First-principles data

formula; system; theory; ΔE_pot at 13.99 fs [eV]; ΔE_pot at 31.59 fs [eV]; ΔE_pot at 51.39 fs [eV]; ΔE_pot at 82.85 fs [eV]; ΔE_pot at 142.75 fs [eV]
H/Si0.5Ge0.5(100)-(2×1) (1 H per dimer atom) + HCl (0.8 nm⁻²); recoil ejection of GeH2 from the surface, kick along the outward normal to the group GeH2 as a whole, which has 1 Ge-Si and 1 Ge-Ge bonds to the surface and whose Ge lies 1.76 Å below the highest atom, 1.22 nm² cell at 0 K, one trajectory after a recoil of 5.417 eV; r2SCAN molecular dynamics; 0.73; 2.15; 3.38; 4.14; 4.52